First-principles data

Si2Cl6* → 2 SiCl3* over Si-terminated CoSi2(111) bearing 1.8 PF3 per nm², simulation cell of 1.12 nm² in the surface plane; harmonic transition-state theory on rev-vdW-DF2 (remark: this method missed its lab check on clean surfaces' barriers; a lower path, on which other bonds change too, may exist; only an estimate, as no saddle converged; may be too fast, as any rise to the separated fragments isn't counted); log10 of the rate constant of the forward reaction in s⁻¹ at 200 °C -9.4; log10 of the rate constant of the forward reaction in s⁻¹ at 300 °C -5.7; log10 of the rate constant of the forward reaction in s⁻¹ at 400 °C -3.0; common logarithm of the reaction probability per surface collision from the gas phase at 300 °C, layer blocking not included -17.7
loss of one H atom from adsorbed CH3C to the Hf/N-terminated HfN(100) surface, leaving CH2C* and H*; harmonic transition-state theory on rev-vdW-DF2 (remark: this method missed its lab check on barriers); log10 of the rate constant of the forward reaction in s⁻¹ at 200 °C 6.5; log10 of the rate constant of the forward reaction in s⁻¹ at 300 °C 7.6; log10 of the rate constant of the forward reaction in s⁻¹ at 400 °C 8.3; log10 of the reverse rate coefficient in s⁻¹ per surface site at 300 °C, for unit coverages of the reacting species 5.3
reaction MoH2Cp2* → MoHCp2* + H* on Mo(110) precovered with 4.6 NH per nm², simulation cell of 1.75 nm² in the surface plane; harmonic transition-state theory on optB88-vdW//rev-vdW-DF2 (remark: the same calculation in rev-vdW-DF2 missed its lab check on clean surfaces' barriers; an adsorbate's ring lies on the surface, and has nearly left its metal; may be too fast, as any rise to the separated fragments isn't counted); log10 of the rate constant of the forward reaction in s⁻¹ at 200 °C 12.1; log10 of the rate constant of the forward reaction in s⁻¹ at 300 °C 12.3; log10 of the rate constant of the forward reaction in s⁻¹ at 400 °C 12.5
Pt(CH3)* → Pt(CH2)* + H* on Pt(111); harmonic transition-state theory on RPBE//rev-vdW-DF2 (remark: the barrier may be too low, as DFT didn't follow the whole path); log10 of the rate constant of the forward reaction in s⁻¹ at 200 °C 2.3; log10 of the rate constant of the forward reaction in s⁻¹ at 300 °C 4.0; log10 of the rate constant of the forward reaction in s⁻¹ at 400 °C 5.3; log10 of the reverse rate coefficient in s⁻¹ per surface site at 300 °C, for unit coverages of the reacting species 7.0
the reaction CH3N(CH3)CH2CH2* → N(CH3)2* + C2H4* on Al-terminated Ni2Al3(10-11); harmonic transition-state theory on r2SCAN+rVV10//rev-vdW-DF2 (remark: the same calculation in rev-vdW-DF2 missed its lab check on barriers); log10 of the rate constant of the forward reaction in s⁻¹ at 200 °C 1.1; log10 of the rate constant of the forward reaction in s⁻¹ at 300 °C 3.5; log10 of the rate constant of the forward reaction in s⁻¹ at 400 °C 5.2; log10 of the reverse rate coefficient in s⁻¹ per surface site at 300 °C, for unit coverages of the reacting species -5.4
the reaction SiHCl3* → SiHCl2* + Cl* on Co/Si-terminated CoSi(100) precovered with 3.2 Me-amd per nm², 1.56 nm² cell, Me-amd: N,N'-dimethylacetamidinate; harmonic transition-state theory on r2SCAN+rVV10//rev-vdW-DF2 (remark: the same calculation in rev-vdW-DF2 missed its lab check on clean surfaces' barriers; the layer has a lower arrangement that the search missed; the barrier may be too low, as DFT didn't follow the whole path; the slab's lower magnetic state isn't used); log10 of the rate constant of the forward reaction in s⁻¹ at 200 °C 5.9; log10 of the rate constant of the forward reaction in s⁻¹ at 300 °C 7.2; log10 of the rate constant of the forward reaction in s⁻¹ at 400 °C 8.1; common logarithm of the reaction probability per surface collision from the gas phase at 300 °C, layer blocking not included -3.9
*Al(CH3)3 decomposition to *Al(CH3)2 + *CH3 over the Al-terminated (110) facet of Al3Ta already covered by 5.7 I adatoms per nm², simulation cell of 1.4 nm² in the surface plane; harmonic transition-state theory on r2SCAN+rVV10//rev-vdW-DF2 (remark: the same calculation in rev-vdW-DF2 missed its lab check on clean surfaces' barriers; the layer rearranges into a higher form than its reference, and a lower one may exist; it may split as it lands; only an estimate, as no saddle converged); log10 of the rate constant of the forward reaction in s⁻¹ at 200 °C 7.8; log10 of the rate constant of the forward reaction in s⁻¹ at 300 °C 8.7; log10 of the rate constant of the forward reaction in s⁻¹ at 400 °C 9.3
reaction (CH3)2NNH2* → N(CH3)2* + NH2* on Ru(0001) precovered with 1.3 cod per nm², 1.59 nm² cell, cod: 1,5-cyclooctadiene; harmonic transition-state theory on rev-vdW-DF2 (remark: this method missed its lab check on clean surfaces' barriers; may be too fast, as any rise to the separated fragments isn't counted); log10 of the rate constant of the forward reaction in s⁻¹ at 200 °C 10.9; log10 of the rate constant of the forward reaction in s⁻¹ at 300 °C 11.3; log10 of the rate constant of the forward reaction in s⁻¹ at 400 °C 11.6
reaction dmap* → CH3N(CH3)CH2C(CH3)O* + H* on Al/Cu-terminated θ-CuAl2(101), dmap: 1-dimethylamino-2-propoxide; harmonic transition-state theory on r2SCAN+rVV10//rev-vdW-DF2 (remark: the same calculation in rev-vdW-DF2 missed its lab check on barriers; the barrier may be too low, as DFT didn't follow the whole path); log10 of the rate constant of the forward reaction in s⁻¹ at 200 °C -2.6; log10 of the rate constant of the forward reaction in s⁻¹ at 300 °C 0.2; log10 of the rate constant of the forward reaction in s⁻¹ at 400 °C 2.2; log10 of the reverse rate coefficient in s⁻¹ per surface site at 300 °C, for unit coverages of the reacting species 3.3
splitting of chemisorbed MoOI2 into adsorbed MoI2 and an oxygen adatom on Si-terminated Mo5Si3(110); harmonic transition-state theory on RPBE//rev-vdW-DF2 (remark: the saddle has no imaginary mode on a rigid slab); log10 of the rate constant of the forward reaction in s⁻¹ at 200 °C 12.3; log10 of the rate constant of the forward reaction in s⁻¹ at 300 °C 12.4; log10 of the rate constant of the forward reaction in s⁻¹ at 400 °C 12.5; log10 of the reverse rate coefficient in s⁻¹ per surface site at 300 °C, for unit coverages of the reacting species 5.9
reaction AlH3(N(CH3)3)* → AlH3* + N(CH3)3* on Al-terminated RuAl(100) precovered with 3.1 (Cp) per nm², simulation cell of 1.61 nm² in the surface plane; harmonic transition-state theory on r2SCAN+rVV10//rev-vdW-DF2 (remark: the same calculation in rev-vdW-DF2 missed its lab check on clean surfaces' barriers; no saddle, and the path may rise further; may be too fast, as any rise to the separated fragments isn't counted); log10 of the rate constant of the forward reaction in s⁻¹ at 200 °C 4.7; log10 of the rate constant of the forward reaction in s⁻¹ at 300 °C 6.4; log10 of the rate constant of the forward reaction in s⁻¹ at 400 °C 7.6; common logarithm of the reaction probability per surface collision from the gas phase at 300 °C, layer blocking not included -1.0
dissociation of adsorbed H2 into 2 adsorbed H on Rh(211) precovered with 2.2 MeCp per nm², simulation cell of 1.78 nm² in the surface plane; harmonic transition-state theory on optB88-vdW//rev-vdW-DF2 (remark: the same calculation in rev-vdW-DF2 missed its lab check on clean surfaces' barriers; an adsorbed state may be short-lived; it may split as it lands; no saddle, as the path falls straight to the products); log10 of the rate constant of the forward reaction in s⁻¹ at 200 °C 12.2; log10 of the rate constant of the forward reaction in s⁻¹ at 300 °C 12.3; log10 of the rate constant of the forward reaction in s⁻¹ at 400 °C 12.4
reaction NiCpN* → Ni(Cp)* + N* on Al-terminated NiAl(100); harmonic transition-state theory on optB88-vdW//rev-vdW-DF2 (remark: the same calculation in rev-vdW-DF2 missed its lab check on barriers); log10 of the rate constant of the forward reaction in s⁻¹ at 200 °C 8.0; log10 of the rate constant of the forward reaction in s⁻¹ at 300 °C 8.9; log10 of the rate constant of the forward reaction in s⁻¹ at 400 °C 9.5; log10 of the reverse rate coefficient in s⁻¹ per surface site at 300 °C, for unit coverages of the reacting species -1.9
reaction Ir(C2H4)2(Cp)* → Ir(C2H4)(Cp)* + C2H4* on Ir(211); harmonic transition-state theory on RPBE//rev-vdW-DF2 (remark: an adsorbate's ring lies on the surface, and has nearly left its metal; it probably has a faster way to split; only an estimate, as no saddle converged; further bonds break past the saddle); log10 of the rate constant of the forward reaction in s⁻¹ at 200 °C 9.3; log10 of the rate constant of the forward reaction in s⁻¹ at 300 °C 9.9; log10 of the rate constant of the forward reaction in s⁻¹ at 400 °C 10.3; log10 of the reverse rate coefficient in s⁻¹ per surface site at 300 °C, for unit coverages of the reacting species 5.2
CH3C(O)CHC(CH2)O* → CH3CCHC(CH2)O* + O* on the Ni/Si-terminated NiSi(010) surface (lattice parameters b < a < c); harmonic transition-state theory on r2SCAN+rVV10//rev-vdW-DF2 (remark: the same calculation in rev-vdW-DF2 missed its lab check on barriers); log10 of the rate constant of the forward reaction in s⁻¹ at 200 °C -2.2; log10 of the rate constant of the forward reaction in s⁻¹ at 300 °C 0.5; log10 of the rate constant of the forward reaction in s⁻¹ at 400 °C 2.3; log10 of the reverse rate coefficient in s⁻¹ per surface site at 300 °C, for unit coverages of the reacting species -7.1
reaction Al(EtCp)I* → Al(EtCp)* + I* on Al/Co-terminated CoAl(110); harmonic transition-state theory on optB88-vdW//rev-vdW-DF2 (remark: the same calculation in rev-vdW-DF2 missed its lab check on barriers; an adsorbate's ring lies on the surface, and has nearly left its metal; an earlier saddle may be higher); log10 of the rate constant of the forward reaction in s⁻¹ at 200 °C 6.6; log10 of the rate constant of the forward reaction in s⁻¹ at 300 °C 7.5; log10 of the rate constant of the forward reaction in s⁻¹ at 400 °C 8.2